Calculated properties

compound & symmetry & system & theory & remark & result & experimental value \\
\hline
ZrFe₂Sn intermetallic & Fm3̄m & - & WC & without LO-TO splitting & highest phonon wavenumber at q = 0 (without LO–TO splitting) 242 cm^-1 & - \\
HfTi4N & C2/c & +2.4% biaxial strain in the (010) plane & PBEsol & - & density of states N(E) averaged over approximately EF ± 0.4 eV 0.969 states/eV per atom; energy difference ΔE with respect to the unstrained lattice 11.16 meV per atom; ⟨σ∥⟩ (tension positive) 4.935 GPa & - \\
Ta3NbRu4 & I4/mmm & +1.6% uniaxial strain along [110] & LDA & - & density of states N(E) averaged over approximately EF ± 0.2 eV 0.874 states/eV per atom & - \\
ordered Hg₀.₄Mg₀.₆Se & R3m & - & HSE06 & - & calculated minimum direct band gap 1.034 eV & - \\
Sn₃PtS₂Se₆ & P2/m & - & r2SCAN+D3(BJ) & - & ΔEf -0.45 eV per atom & - \\
Zr8Rh & I4/mmm & - & MACE-MPA-0 (machine-learned potential) & - & elastic stiffness c11 63.54 GPa; elastic stiffness c12 129.1 GPa; elastic stiffness c13 77.80 GPa; elastic stiffness c33 110.0 GPa; elastic stiffness c44 32.95 GPa & - \\
Cu₃ScAl₂Se₆ (copper scandium aluminum selenide) & C2 & - & rVV10 & - & bulk modulus 29 GPa & - \\
PdS₂Br₆ & P1̄ & - & HSEsol & doubtful & reciprocal of the direction-averaged inverse hole effective mass 1.086 m0 & - \\
manganese mononitride & I4/mmm & +2% equibiaxial strain in (001), other strain components zero & PBEsol+SOC & - & density of states N(E) averaged over approximately EF ± 0.4 eV 0.483 states/eV per atom; maximum atom-resolved spin moment 3.021 Bohr magnetons; maximum absolute site-resolved orbital moment m_orb 0.003 Bohr magnetons & unstrained MnN (θ, tetragonally distorted rocksalt, I4/mmm): ordered moment 3.3 μB (for Mn, 298 K, neutron powder diffraction) \\
BaPb₂GaO₄F & I4/mcm & - & LDA & doubtful: it includes the strain energy of another functional's geometry & ΔEf -2.09 eV per atom & - \\
Sr₂Cd₃ZnGa₄ intermetallic & P4̄m2 & - & r2SCAN & - & lowest q = 0 optical phonon frequency ν_opt (minus sign if imaginary) 25.55 cm^-1 & - \\
carbon dioxide phase III & - & - & MACE-MPA-0+D3(BJ) (machine-learned potential) & - & lowest q = 0 optical phonon frequency ν_opt (minus sign if imaginary) 40.07 cm^-1 & - \\